formula & space group & method & density [g/cm³] & energy above competing phases [meV/atom] & cohesive energy [eV/atom] & lab value \\
\hline
normal spinel Al$_2$MgO$_4$ & - & DFT (r2SCAN) & 3.58 & -41 & 6.15 & density = 3.6 g/cm³ (spinel, 298 K), cohesive energy = 6.101 eV per atom \\
Lu$_4$O$_5$S & P-3m1 & DFT-PBE & 9.43 & 54 & 6.80 & - \\